First-principles data

Task: estimate the PBE0 result for tetragonal AlLiS<sub>2</sub> (space group I-42d, no. 122).
Answer: calculated band gap 5.31 eV

Q: What does r2SCAN+U give for MnCrO4 (space group Pca21)?
A: The net magnetic moment is 0.83 μB/atom.
As measured, Mn0.5Cr0.5O2 (alloy, orthorhombically distorted rutile, CaCl2 type, Pnnm) has a saturation moment per atom of 0.107 μB.

Task: estimate the r2SCAN+U result for Cs2Co2O5 (space group R-3m).
Answer: density 3.64 g/cm³ and energy above competing phases 105 meV/atom

Q: What does DFT-HSE06 give for TlTaO3 (space group Fd-3m)?
A: The calculated band gap is 1.03 eV.